DFT results

crystal & space group & case & method & remark & result \\
\hline
Au$_4$Al (111) & P2$_1$3 & terminated by 3 Au, with 3 Au and 3 Al beneath & r2SCAN & - & work function φ 4.95 eV \\
beta-AgBiSe$_2$ (10$\bar{1}$1) & - & terminated by a half-occupied layer of Ag, with Se beneath & r2SCAN & - & direction-averaged surface stress (tensile positive) -0.4 N/m \\
CdZn2O3 & Cc & (010) surface, ending in CdZnO over O, from the bulk band edges & HSE06 & - & valence band maximum below the vacuum level 6.54 eV \\
Mg4SnSe6 & Cc & Sb on Sn's site & r2SCAN+rVV10 with HSE06 band edges & further charges may be stable & 300 K emission peak width (FWHM) for capture of a VBM hole by the -1 charge state 0.43 eV \\
D019 Mn$_3$Ga & - & isolated Hf impurity & r2SCAN & it replaces Mn & solution energy at the solubility limit 0.78 eV; change in volume on solute incorporation 8.4 Å³ per solute atom; μ$_{solute}$ -0.6 μ_B \\
LuNbO$_4$ & P2/c & Ti incorporated on the Nb sublattice & HSE06 & - & ε(+/-) − E$_v$ 1.07 eV; E$_c$ − ε(+/-) 3.90 eV \\
hexagonal La$_2$O$_3$ & P$\bar{3}$m1 & Hf-vacancy pair (Hf$_\text{La}$–V$_\text{La}$) & HSE06 & the host may rearrange around v_La(-1) & E$_{bind}$ for (Hf$_\text{La}$-V$_\text{La}$)$^{×}$ from Hf$_\text{La}^{•}$ + V$_\text{La}$′ (positive if bound) 0.90 eV \\
La$_3$AlO$_6$ (130) & Cmc2$_1$ & O-terminated, with La beneath, from the bulk band edges & HSE06 & - & CBM depth below vacuum -0.30 eV \\